First-principles data

r²SCAN+rVV10 gives Ga2AlBN4 [P3m1, #156] a volume of 9.1 Å³ per atom. PBE predicts that the Cd-Be-Ti-Pb compound CdBeTiPb2 [P4/nmm, #129] (remark: doubtful) has a net magnetic moment of 0.12 μB per atom.